Computed values

chlorine-passivated silicon (110) surface, reaction GeCl2(g) + Cl* → GeCl3* (insertion in a surface bond) at a surface Si atom, slab model with a 1.25 nm² lateral cell
functional: transition-state theory on r2SCAN+rVV10
remark: not checked against measurements; includes the strain of a crowded layer
log10 of the rate constant in s⁻¹ from the adsorbed state at 800 °C: 2.7
log10 of the rate constant in s⁻¹ from the adsorbed state at 1000 °C: 4.2

amorphous SiO2 with 4.1 OH per nm², etch step (*O)2SiF2 + HF(g) + HF(g) → (*O)SiF3 + *OH + HF(g) (HF breaking the Si-O back bond, with a second HF as the proton's relay), at a site where one Si atom starts bonded to F at 1.58, F at 1.58, O at 1.59, O at 1.61 Å, 1.45 nm² cell
functional: transition-state theory on HSE06-D3(BJ)//r2SCAN+rVV10
remark: r2SCAN+rVV10 missed its lab check on barriers; one patch of a glass that a learned potential made; one site of one small amorphous model; the reference surface relaxed to a lower form; the surface is metastable, as it has a lower form
log10 of the rate constant (s⁻¹) from the adsorbed state at 25 °C: -3.3
log10 of the rate constant (s⁻¹) from the adsorbed state at 250 °C: 2.8
log10 of the rate constant (s⁻¹) from the adsorbed state at 600 °C: 6.1